Task: estimate the DFT-r2SCAN result for Sc<sub>6</sub>CBi<sub>2</sub> (Fm-3m).
Answer: occupation n_6p per Bi atom 3.9 and centre of gravity of the occupied Bi 6p states with respect to the Fermi energy -3.79 eV

Q: What does DFT-r2SCAN give for MgRhGe<sub>4</sub> (I4/mcm)?
A: The interband ε<sub>2</sub> at 0.5 eV is 75, the interband ε<sub>2</sub> at 0.75 eV is 41, the interband ε<sub>2</sub> at 1 eV is 33, the interband ε<sub>2</sub> at 1.25 eV is 30, the interband ε<sub>2</sub> at 1.5 eV is 27 and the interband ε<sub>2</sub> at 2 eV is 23.

Task: estimate the r2SCAN+rVV10 result for zinc indium telluride (P-42m).
Answer: K/G 1.90, longitudinal acoustic velocity 3.21 km/s, sound velocity v<sub>T</sub> (shear mode) 1.79 km/s, Debye-averaged speed of sound 1.99 km/s, Debye temperature 184 K and κ<sub>ph</sub>,min 0.36 W m⁻¹ K⁻¹

Q: What does r2SCAN+rVV10 give for C<sub>4</sub>H<sub>6</sub>N<sub>6</sub>O (Cc)?
A: The mean net atomic charge of C from Bader analysis is 1.18 e, the mean net atomic charge of H from Bader analysis is 0.40 e, the mean net atomic charge of O from Bader analysis is -1.26 e and the mean net atomic charge of N from Bader analysis is -0.98 e.